DFT results

According to rVV10, V$_{Se}$ (q = 0) (site 5 of 6) in ZrSn$_{4}$S$_{4}$Se$_{6}$ (P3m1, No. 156) (45-atom simulation cell, with respect to the elemental phases) has an E$_{f}$ of 2.77 eV.
At the PET-OMat-S (machine-learned potential) level, V$_{Ni}$ (q = 0) in Ni$_{3}$Cu$_{3}$S$_{8}$ (R$\bar{3}$m, No. 166) (28-atom simulation cell, with respect to the elemental phases) shows an E$_{f}$ of 2.92 eV.
According to PBEsol, Sr$_{i}$ (q = 0) in SrCu (Pnma, No. 62) (Sr-rich limit, 32-atom supercell) (remark: doubtful) has an E$_{f}$ of 2.02 eV.
According to SCAN, Hf$_{Cr}$ (q = 0) in HfTiCr$_{4}$ (F$\bar{4}$3m, No. 216) (24-atom simulation cell, with respect to the elemental phases) (remark: doubtful: it includes the strain energy of another functional's geometry) has an E$_{f}$ of 1.25 eV.
At the r2SCAN level, Zr$_{Sn}$ (q = 0) (site 1 of 2) in HfZrSn$_{2}$O$_{8}$ (Pm, No. 6) (24-atom simulation cell, with respect to the elemental phases) shows an E$_{f}$ of -6.15 eV.
According to r2SCAN, V$_{Zr}$ (q = 0) in Zr$_{2}$AgZn$_{6}$ (P6/mmm, No. 191) (27-atom simulation cell, with respect to the elemental phases) has an E$_{f}$ of 2.48 eV.
At the r2SCAN+SOC level, Pt$_{S}$ (q = 0) in Cs$_{2}$Pt$_{3}$S$_{4}$ (Fmmm, No. 69) (36-atom simulation cell, with respect to the elemental phases) (remark: doubtful: it includes the strain energy of another functional's geometry) shows an E$_{f}$ of 3.26 eV.
According to HSE06, V$_{N}$ (q = 0) (site 1 of 6) in ScIn$_{2}$Ga$_{3}$N$_{6}$ (Cm, No. 8) (36-atom simulation cell, with respect to the elemental phases) (remark: doubtful: it includes the strain energy of another functional's geometry) has an E$_{f}$ of 2.59 eV.
At the LDA level, a neutral Ir-on-Ga antisite in Ir2Zn2Ga (P4/mbm) (30-atom cell, from the pure elements) (remark: doubtful: it includes the strain energy of another functional's geometry) shows an E$_{f}$ of 2.42 eV.
According to r2SCAN, a neutral Ge vacancy (site 2 of 2) in SrGe2 (R-3m) (24-atom cell, Ge-rich) (remark: doubtful) has an E$_{f}$ of 1.18 eV.
At the PBEsol level, a neutral Si interstitial in SrLaSi3 (Cmcm) (30-atom cell, from the pure elements) shows an E$_{f}$ of 2.38 eV.
According to r2SCAN+rVV10, a neutral Ge vacancy in V2Ni9Ge (P4/mmm) (48-atom cell, from the pure elements) (remark: doubtful: it includes the strain energy of another functional's geometry) has an E$_{f}$ of 1.96 eV.
According to SOGGA, V$_{Pt}$ (q = 0) (site 5 of 5) in Pt$_{12}$GaSn$_{3}$ (P4/mmm, No. 123) (32-atom simulation cell, with respect to the elemental phases) (remark: doubtful: it includes the strain energy of another functional's geometry) has an E$_{f}$ of 1.05 eV.
According to MACE-MPA-0 (machine-learned potential), B$_{i}$ (q = 0) in Cu$_{9}$Zn$_{2}$Ge (P4/mmm, No. 123) (48-atom simulation cell, with respect to the elemental phases) has an E$_{f}$ of 2.20 eV.
According to WC, V$_{Sc}$ (q = 0) in YScAlInN$_{4}$ (P2/m, No. 10) (32-atom simulation cell, with respect to the elemental phases) (remark: doubtful: it includes the strain energy of another functional's geometry) has an E$_{f}$ of 9.02 eV.
At the TM level, V$_{S}$ (q = 0) (site 2 of 4) in Zr$_{3}$S$_{4}$Te$_{2}$ (P3m1, No. 156) (36-atom simulation cell, with respect to the elemental phases) (remark: doubtful: it includes the strain energy of another functional's geometry) shows an E$_{f}$ of 4.05 eV.